* CrPCl, two-dimensional (2D) nanosheet, bilayer, one layer rotated by 180°, P directly above P: vdW-DF-C09 total magnetic moment per atom 0.67 Bohr magnetons per atom